AgIn3P2Te2 [P-4m2, no. 115], Co_i center / r2SCAN+rVV10 (remark: with one In atom pushed out of its site) / volume occupied by a single inserted Co atom 0.7 Å^3
HfN3Y2 [Immm, no. 71], Co_i center / r²SCAN / volume occupied by a single inserted Co atom 17.0 Å^3 / change in total magnetic moment of the cell on adding one Co atom 0.00 μ_B
HfN5Zr5 [C2/m, no. 12], Co_i center / r²SCAN (remark: with one N atom pushed out of its site) / volume occupied by a single inserted Co atom 10.8 Å^3
orthorhombic triiron boride [Pnma, no. 62], Co_i center / r²SCAN (remark: with one B atom pushed out of its site) / volume occupied by a single inserted Co atom 16.1 Å^3
Ba2FeO6U [Fm-3m, no. 225], Co_i center / r2SCAN+U / volume occupied by a single inserted Co atom 32.6 Å^3 / change in total magnetic moment of the cell on adding one Co atom 1 μ_B
L10 CoPt [P4/mmm], interstitial Co / r²SCAN / volume occupied by a single inserted Co atom 17.3 Å^3 / change in total magnetic moment of the cell on adding one Co atom 2.99 μ_B
HgMgSe4Zn2 [I-42m, no. 121], Co_i center / r2SCAN+rVV10 / volume occupied by a single inserted Co atom 16.1 Å^3 / change in total magnetic moment of the cell on adding one Co atom 1.07 μ_B
dinickel silicide [Pnma, no. 62], Co_i center / r²SCAN / volume occupied by a single inserted Co atom 17.4 Å^3 / change in total magnetic moment of the cell on adding one Co atom 0.77 μ_B
Cd2Hg2Te5Zn [I-4m2, no. 119], Co_i center / r2SCAN+rVV10 / volume occupied by a single inserted Co atom 10.2 Å^3 / change in total magnetic moment of the cell on adding one Co atom 1.12 μ_B
Zr3N4 [Pnma], interstitial Co / r²SCAN / volume occupied by a single inserted Co atom 4.9 Å^3 / change in total magnetic moment of the cell on adding one Co atom 0.00 μ_B
As3Ca2Pd9 [C2/c, no. 15], Co_i center / r²SCAN / volume occupied by a single inserted Co atom 14.2 Å^3 / change in total magnetic moment of the cell on adding one Co atom 1.92 μ_B